Calculated properties

Q: What does HISS give for tetragonal Rb4TlF5 (I4)?
A: The calculated smallest direct gap is 6.359 eV.

Q: What does DD-r2SCANH+SOC give for monoclinic Sr2La2O2S3 (C2/m)?
A: The calculated smallest direct gap is 4.205 eV.